Computed values

1. Sc2Ni2SnTe (R3m), 3 GPa: DFT (PBEsol) lattice constant a 4.244 Å, lattice constant c 20.78 Å, density 6.973 g/cm³, mean distance to the nearest neighbour 2.563 Å, shortest distance from Ni to its first shell of neighbours 2.523 Å, longest distance from Ni to its first shell of neighbours 2.650 Å
2. β-silicon nitride, initial structure: P63: HSE06@PBE theoretical smallest direct gap 5.952 eV; vs observed: Si3N4 (c (cubic), Fd-3m): band gap = 4.8 eV
3. Mg2GeSnN4 (Pc), -1% biaxial strain parallel to (001): PBE+D3(BJ) volume 12.8 Å³/atom
4. MgH4ZnO4 (P2/m), -1.2% biaxial strain parallel to (100): PBE+D3(BJ) (remark: without LO-TO splitting) top optical phonon 3726 cm-1
5. MgHgS2 (R3m), -3% biaxial strain parallel to (0001): vdW-DF-cx lowest optical phonon at the zone centre (negative if imaginary) 35.47 cm⁻¹
6. L12 CoNi3: DFT (PBEsol) elastic Debye temperature 522.2 K
7. ScInB2O6 (R-3), +2.4% uniaxial strain along [1-100]: DFT (PBEsol) energy relative to the unstrained cell 4.006 meV/atom, uniaxial stress, positive in tension 5.448 GPa
8. In4Al2P3Sb3 (P3m1): DFT (PBEsol) volume 28.1 Å³/atom